Compound & Space group & System & Functional & Remark & N(E) within ~0.4 eV of E$_F$ [states/eV per atom] \\
\hline
rock-salt indium(III) nitride & Fm$\bar{3}$m & - & DFT (PBE) & doubtful & 0.038 \\
TaV$_4$Mo & F$\bar{4}$3m & neutral Mo-on-Ta antisite (Mo$_{\mathrm{Ta}}$), 24-atom supercell & DFT (PBEsol) & - & 0.671 \\